With DFT (r2SCAN), we obtain for ordered Cd₀.₅Hg₀.₂₅Zn₀.₂₅S [Cm] a harmonic mean of the directional hole effective masses of 0.301 m_e.